Calculated properties

| compound | symmetry | case | functional | remark | result |
|---|---|---|---|---|---|
| In-Ga-O in the amorphous phase (In:Ga at. ratio 1:5) | - | O atom (bonded to 3 Ga; 2.72 Å from the defect) at an O vacancy (charge +2; the missing O was bonded to 3 Ga; nearest metals Ga at 1.6 Å, Ga at 2.4 Å, Ga at 3.1 Å, In at 3.3 Å and Ga at 3.6 Å) | LAK on r2SCAN geometries | such values missed their lab check; a learned potential made the glass; includes a lasting rearrangement of the glass | ¹⁷O C_Q 5.01 MHz |
| the reaction CHCHCH* → C2H2* + CH* on Ni/Si-terminated NiSi(010) (axes b < a < c) | - | - | optB88-vdW//rev-vdW-DF2 | the same calculation in rev-vdW-DF2 missed its lab check; the barrier may be too low, as DFT didn't follow the whole path | ETS − EIS, with the adsorbed reactant as initial state 0.94 eV |
| the gas-phase ligand exchange Ti(N(CH3)2)3Cp + AlCl3 → Ti(N(CH3)2)2CpCl + Al(N(CH3)2)Cl2 | - | - | ωB97X-D3(BJ) | - | d(Ti–Cl) of the new bond in the first product 2.29 Å; Mayer bond order of the new Ti-Cl bond in the first product 1.06; Hirshfeld charge q(Ti) in the first product 0.39 e; length of the new aluminum–nitrogen bond in the second reaction product 1.75 Å; Mayer bond order (MBO) of the newly formed Al–N bond in the second product 1.25; Hirshfeld atomic charge of Al in the second reaction product 0.55 e |
| Ir(CH2CHCH2)(CO)3 adsorbed on Ir(111) precovered with 5.6 CO per nm² | - | 1.61 nm² cell | optB88-vdW//rev-vdW-DF2 | the same calculation in rev-vdW-DF2 missed its lab check on clean surfaces; a bond is so stretched that an adsorbate may be little more than its pieces; a ligand is bound by another atom than usual; an adsorbed state may be short-lived; it may split as it lands | change in adsorption energy relative to the clean surface (positive = weaker binding) 0.62 eV |
| gas-phase dissociative electron attachment e⁻ + Ge(NH2)(dmamp) → Ge(dmamp) + NH2⁻ | - | dmamp: 1-dimethylamino-2-methyl-2-propoxo | r2SCAN-D4//ωB97X-D3(BJ) | not checked against measurements | thermochemical reaction threshold ΔE(0 K) 2.79 eV |
| 4H-SiC | P6_3mc | vacancy–silicon defect pair (Va_C–Si_C), minimum-energy configuration at every charge state | HSE06 | not checked against measurements | P_min (q = 0), lowest principal value of the elastic dipole tensor Pij (P > 0 for expansion) 7.6 eV; intermediate eigenvalue of the elastic dipole tensor in charge state 0 (positive for lattice expansion) 9.2 eV; P1 in the 0 charge state (elastic dipole principal values ordered P1 ≥ P2 ≥ P3, positive for dilatation of the crystal) 36.9 eV |
| amorphous In-Ga oxide (In:Ga = 2:1) | - | O atom (bonded to 3 In and 1 Ga at 1.85 to 2.33 Å), defect-free, quenched sample 6 | r2SCAN with semicore states | such values missed their lab check; a learned potential made the glass; the sign means little, as η is near 1 | ¹⁷O C_Q -3.22 MHz |
| polar Pca2₁ ZrO2 with cation-site fractions of 3.12% Al and 3.12% V | - | fully relaxed Zr30AlVO64 supercell, one special quasi-random structure | r2SCAN | - | ⟨ε^S⟩, static relative permittivity 29.5; εaa(0) at fixed strain, a being the long axis 23.2; εb at fixed strain (static) 32.2; static dielectric constant along the polar c axis at fixed strain 33.0 |